Simulation summary

formula; case; method; remark; initial-state Ga 1s binding-energy shift (relative to its element's mean in the defect-free film) [eV]; initial-state Ga 1s binding-energy shift (relative to the same atom without the defect) [eV]
amorphous InGaZnO4 (cooled at 270 K/ps); "Ga atom (neighbours O at 1.81, 1.82, 1.82 and 1.92 Å; nearest metal Zn at 2.89 Å; 2.36 Å from the defect) at interstitial H (charge +1; as a hydroxyl; nearest metals Ga at 2.4 Å, Zn at 2.6 Å, Ga at 2.6 Å, In at 2.7 Å and In at 2.7 Å)"; r2SCAN; "not checked against measurements; a learned potential made the glass; without the cell's charged background, about 0.2 eV higher per unit of positive charge; with the core hole its sign may differ"; 0.18; 0.46